Simulation summary

Nb$_{3}$VO$_{10}$ [#6] | LDA (remark: doubtful: it includes the strain energy of another functional's geometry) | energy of mixing from V2O5 and Nb2O5 in the P21/m structure: 29.48 meV/atom